According to rev-vdW-DF2, the band of the Si-O stretch of O bonded to Hf and Si (mixed with the motion of the slab's own bonds; the lower in wavenumber of 2 such; one mode per cell) at the reacting site before the step O-H* + (O)2Hf(C5H5)(NMe2)* → (O)3Hf(C5H5)* + HNMe2 (earlier: HfCp(NMe2)3 binds at O-H and loses NMe2 as HNMe2, then the grafted group loses NMe2 as HNMe2 to another O-H) on amorphous SiO2 with 4.1 OH per nm² (1.5 nm² cell) (remark: one small patch, and a learned potential made the glass) has an average interatomic distance in the bonds that stretch of 1.625 Å.